Calculated properties

- Sr₂NpTiO₆ (C2/m, No. 12): r2SCAN+U magnitude of the Ti quadrupole coupling constant 3.77 MHz, highest zero-field quadrupole resonance frequency of the Ti nuclei 0.807 MHz
- Ba₂ZnBiSb (P2₁/m, No. 11): r2SCAN+rVV10 magnitude of the Bi quadrupole coupling constant 295 MHz, highest zero-field quadrupole resonance frequency of the Bi nuclei 45.3 MHz, zz component of the Sb electric-field-gradient tensor in its principal axis system 22.4 ×10²¹ V/m², η of the EFG at Sb 0.42, magnitude of the Sb quadrupole coupling constant 295 MHz, highest zero-field quadrupole resonance frequency of the Sb nuclei 85.6 MHz
- BaZnTi2O6 (C2/c): r2SCAN meta-GGA magnitude of the Zn quadrupole coupling constant 11.9 MHz, highest zero-field quadrupole resonance frequency of the Zn nuclei 3.17 MHz, zz component of the Ti electric-field-gradient tensor in its principal axis system -2.20 ×10²¹ V/m², η of the EFG at Ti 0.72, magnitude of the Ti quadrupole coupling constant 13.2 MHz, highest zero-field quadrupole resonance frequency of the Ti nuclei 2.66 MHz
- NaAg₂AsCl₆ (R3, No. 146): r2SCAN+rVV10 magnitude of the As quadrupole coupling constant 4.01 MHz, highest zero-field quadrupole resonance frequency of the As nuclei 2.01 MHz
- BaSrPbCl₆ (P-31c, No. 163): r2SCAN+rVV10 magnitude of the Cl quadrupole coupling constant 8.50 MHz, highest zero-field quadrupole resonance frequency of the Cl nuclei 4.90 MHz
- Hf₂Ga₃Al (Cmmm, No. 65): r2SCAN meta-GGA magnitude of the Al quadrupole coupling constant 13.4 MHz, highest zero-field quadrupole resonance frequency of the Al nuclei 3.89 MHz
- NiCoFeF₆ (P4₂nm, No. 102): r2SCAN+U magnitude of the Co quadrupole coupling constant 98.6 MHz, highest zero-field quadrupole resonance frequency of the Co nuclei 21.1 MHz, zz component of the Fe electric-field-gradient tensor in its principal axis system 18.5 ×10²¹ V/m², η of the EFG at Fe 0.24
- KNaCuF₆ (P312, No. 149): r2SCAN meta-GGA magnitude of the Na quadrupole coupling constant 2.74 MHz, highest zero-field quadrupole resonance frequency of the Na nuclei 1.37 MHz, zz component of the Cu electric-field-gradient tensor in its principal axis system 14.6 ×10²¹ V/m², η of the EFG at Cu 0.03, magnitude of the Cu quadrupole coupling constant 77.5 MHz, highest zero-field quadrupole resonance frequency of the Cu nuclei 38.7 MHz